Simulation summary

rVV10 gives SnHfTa2S8 in P2/m a DOS within ~0.4 eV of E_F of 0.407 states/eV per atom, a Hill shear modulus of 25.47 GPa, a Hill Young's modulus E_H of 62.97 GPa and a Poisson's ratio (Hill) of 0.236. PBEsol+SOC gives EuLaPo2 in P4/mmm a DOS within ~0.4 eV of E_F of 1.082 states/eV per atom, a maximum atom-resolved spin moment of 6.590 μ_B and a maximum magnitude of the site-projected orbital moment of 0.120 μ_B. r2SCAN+SOC predicts that L12 AlCu3 has a DOS within ~0.4 eV of E_F of 0.291 states/eV per atom. BLYP predicts that Hf10PbSi in C2/m (on the lattice of Ti10PbSi) has a DOS within ~0.4 eV of E_F of 0.841 states/eV per atom. LDA predicts that Al2B6Zr in R-3m has a DOS within ~0.4 eV of E_F of 0.209 states/eV per atom and an E_mix (ref. ZrB2 and AlB2, both P6/mmm) of 108.4 meV per atom. BEEF-vdW gives Ca4Cd4SiGe3 in I4mm (remark: doubtful) a DOS within ~0.4 eV of E_F of 0.231 states/eV per atom. r2SCAN+SOC gives Ge2W in I4/mmm a DOS within ~0.4 eV of E_F of 0.227 states/eV per atom. BEEF-vdW predicts that CMoN5Ta5 in P3m1 has a DOS within ~0.4 eV of E_F of 0.258 states/eV per atom. HSE06 predicts that TaVRh2 in P4/mmm has a DOS within ~0.4 eV of E_F of 0.717 states/eV per atom, a Γ-point frequency of the computational cell's topmost phonon branch of 254.1 cm⁻¹ and an E_mix (ref. VRh and TaRh, both P4/mmm) of -31.81 meV per atom. optB88-vdW gives CaRu2Si2Sr in P4mm a DOS within ~0.4 eV of E_F of 0.435 states/eV per atom. WC gives Zr6CB5 in P4/mmm (on the lattice of Zr6CN5) a DOS within ~0.4 eV of E_F of 0.478 states/eV per atom. r²SCAN predicts that Ag2GaSiY in Cmcm has a DOS within ~0.4 eV of E_F of 0.317 states/eV per atom and a Γ-point frequency of the computational cell's topmost phonon branch of 379.2 cm⁻¹.